DFT results

crystal, symmetry, theory, remark, result
AuCa₆Sr₂, Fm3̄m, DFT (r2SCAN), "metallic, and in good metals electrons carry most of the heat", "ratio of bulk modulus to shear modulus 2.33; P-wave velocity V_P 3.23 km/s; transverse wave speed c_T 1.69 km/s; Debye velocity 1.89 km/s; T_Debye 161 K; κ_L,min 0.30 W m-1 K-1"
BGa₂La₂Ru₂, C2/m, DFT (r2SCAN), -, mean La Bader volume 22.5 Å^3; mean Ru Bader volume 21.7 Å^3; mean Ga Bader volume 19.4 Å^3; mean B Bader volume 12.3 Å^3
Ca₃Cu₆Sn₅, Immm, DFT (r2SCAN), -, V/N 19.9 Å^3/atom
Ni3Pt, C2/m, DFT (r2SCAN), -, average partial charge on nickel by Bader partitioning 0.20 e; average partial charge on platinum by Bader partitioning -0.59 e